Computed values

At the PBE level, orthorhombic Cd2MnSn2 [Imma] shows a length of lattice vector a of 4.513 Å, a lattice parameter b of 4.540 Å and a cell length c of 23.35 Å.
According to PBE+U, EuGa2Ge4 [Cmcm] has a length of lattice vector a of 4.246 Å, a lattice parameter b of 11.54 Å and a cell length c of 13.11 Å.
According to PET-MAD-S 1.6 (machine-learned potential), hexagonal BaAlSi [P-6m2] has a bulk elastic modulus of 56 GPa.
At the PBEsol level, cubic KMgH3 [Pm-3m] shows a lowest zone-center optical phonon frequency (negative if imaginary) of 189.7 cm-1.